DFT results

| compound | system | functional | E<sub>HOMO</sub> − E<sub>vac</sub> of the slab before the reaction step [eV] | E<sub>LUMO</sub> of the slab vs. vacuum (before the step) [eV] | E<sub>HOMO</sub> − E<sub>vac</sub> of the slab after the reaction step with any gaseous product removed [eV] | slab ε<sub>LUMO</sub> referenced to the vacuum level (after the step, any evolved gas removed) [eV] |
|---|---|---|---|---|---|---|
| β-Si<sub>3</sub>N<sub>4</sub>(0001) surface with 6.0 NH<sub>2</sub>/nm² and 6.0 NH/nm² | reaction B-N-H* + BCl3 → B-N-BCl2* + HCl (next cycle's ligand exchange; following N-H* + BCl3 → N-BCl2* + HCl and then N-BCl2* + NH3 → N-BCl(NH2)* + HCl and then N-BCl(NH2)* + NH3 → N-B(NH2)2* + HCl; the grafted B is bonded to one NH of the surface), cell area 1.50 nm² | r²SCAN+rVV10 | -4.30 | -0.56 | -4.91 | -0.98 |